DFT results

crystal & case & method & remark & quadrupole coupling C_Q of ¹¹⁵In [MHz] & field-gradient asymmetry η \\
\hline
low-density amorphous InGaZnO$_4$ (5.24 g/cm³) & In atom (bonded to 6 O; 3.25 Å from the defect) at interstitial H (charge -1; as a hydroxyl; nearest metals Zn at 2.3 Å, Zn at 2.6 Å, In at 2.9 Å, In at 3.0 Å and In at 3.3 Å) & r2SCAN & such values missed their lab check, which had only other elements; a learned potential made the glass; metals trap two of the electrons, and in HSE06 such forms are almost never as stable as charge +1 & 217 & 0.65 \\